Simulation summary

Task: estimate the r²SCAN+rVV10 result for TlF5 (Cm).
Answer: V/N 13.7 A^3/atom

Q: What does r2SCAN meta-GGA give for ordered Rb0.75Na0.25Si (#14)?
A: The V/N is 33.4 A^3/atom.

Q: What does r²SCAN+U+rVV10 give for KFe3Cl12 (R3c)?
A: The V/N is 32.5 A^3/atom.

Q: What does r2SCAN meta-GGA give for KSrReH9 (#62)?
A: The V/N is 10.8 A^3/atom.

Q: What does r2SCAN meta-GGA give for BaV2P2 (I4/mmm)?
A: The V/N is 20.2 A^3/atom.

Task: estimate the r2SCAN meta-GGA result for AcMg2In2 (#139).
Answer: V/N 28.0 A^3/atom

Q: What does r2SCAN meta-GGA give for Sc4Ta2In3C3 (#15)?
A: The V/N is 17.2 A^3/atom.

Q: What does r²SCAN+rVV10 give for KCaI2Br (#11)?
A: The V/N is 39.1 A^3/atom.